Computed values

crystal	symmetry	system	method	remark	ω_max(Γ) [cm^-1]	experimental value
tetragonal Sn3Ge2C	I-4m2, #119	-	hybrid DFT (HSE06)	without LO-TO splitting	466	-
tetragonal TiNbAu	P4/nmm, #129	uniaxial strain ε = +0.8% along [100]	MACE-MPA-0 (machine-learned potential)	without LO-TO splitting	227	-
Ca2Pt3Au	R-3m	-	DFT (r2SCAN)	without LO-TO splitting	215	-
trigonal Cd4Cu4S7Se	P3m1, #156	-	PET-OMAD-S (machine-learned potential)	without LO-TO splitting	312	-
CsMg4PAs2	P4/mmm	+1% biaxial strain in the (100) plane	DFT (LDA)	without LO-TO splitting	321	-
rhombohedral NaLaS2	R-3m, #166	-	DFT (PBEsol)	without LO-TO splitting	241	-
tetragonal Pt2GaSi	P4/mmm, #123	-	PET-OMat-S (machine-learned potential)	without LO-TO splitting	288	-
tetragonal LaPtGe2Si	I4mm, #107	-	rev-vdW-DF2	without LO-TO splitting	354	-
tetragonal Nb5Fe	P4/mmm, #123	(001) plane strained biaxially by -0.8%	MACE-MPA-0 (machine-learned potential)	without LO-TO splitting	241	-
YPSe4	P-1	at 1.5 GPa	MACE-MPA-0+D3(BJ) (machine-learned potential)	without LO-TO splitting	431	-
cubic TiNbCr4	F-43m, #216	-	DFT (PBEsol)	without LO-TO splitting	426	-
tetragonal Ni2PdGe	P4/mmm, #123	-	MACE-MPA-0 (machine-learned potential)	without LO-TO splitting	234	-
orthorhombic MgZrTa	Cmme, #67	-	EAM (force field)	without LO-TO splitting	290	-
tetragonal Y2BiO2	I4/mmm, #139	-	hybrid DFT (HSE06)	without LO-TO splitting	540	-
Co2HfSi2	I4/mmm	+3.6% shear strain between [100] and [001]	hybrid DFT (HSE06)	without LO-TO splitting	534	-
tetragonal Al2Se2Te	I41md, #109	pressure: 2 GPa	DFT (PBEsol)	without LO-TO splitting	439	-
tetragonal Re2Al	I4/mmm, #139	-	DFT (PBEsol)	without LO-TO splitting	347	-
α-BiFeO3	-	(0001) plane strained biaxially by -3%, remaining dimensions unchanged	DFT (PBEsol)	without LO-TO splitting	609	unstrained BiFeO3 (R3c): highest zone-centre phonon = 598.84 cm⁻¹ (E mode, highest Raman-active mode)
tetragonal Mn2P	I4/mcm, #140	strained +3.6% in shear between [001] and [110]	hybrid DFT (HSE06)	without LO-TO splitting	522	-
rhombohedral ordered SnS1.75Se0.25	R3m, #160	-	PET-OMat-S (machine-learned potential)	without LO-TO splitting	301	-
tetragonal HfTaNb	I4mm, #107	-	DFT (PBEsol)	without LO-TO splitting	184	-
trigonal InSbSSe2	P3m1, #156	strained +3% in shear between [11-20] and [1-100]	DFT (LDA)	without LO-TO splitting	227	-
trigonal Cd3Se2Te	P3m1, #156	-	DFT (PBEsol)	without LO-TO splitting	190	-
Pd2AuSn2	P3m1	at 3 GPa	PET-OMat-S (machine-learned potential)	without LO-TO splitting	204	-